Simulation summary

O at an interstitial site in amorphous In-Ga-Zn oxide (In:Ga:Zn = 2:1:1 at. ratio), at a site where it rests at charge 0 as a peroxide ion, with O bonded to In at 2.18 Å, Ga at 2.19 Å, In at 2.24 Å, and O bonded to In at 2.11 Å, Fermi level at the conduction band minimum, against ½O2 | DFT-r2SCAN (remark: a learned potential made the glass; not checked against measurements, and a related check on crystals missed; one site in one model) | ΔEf (charge 0): 0.66 eV | ΔEf (charge -2): -0.66 eV